r2SCAN+rVV10 gives CuCd<sub>2</sub>GaTe<sub>4</sub> (I-4) (temperature: 300) a c-axis lattice thermal conductivity at 300 K from the Boltzmann transport equation with r2SCAN of 4.27 W/(m K) and an increase in lattice thermal conductivity on isotopic purification at 300 K (dispersion-corrected r2SCAN) of 1.15 %.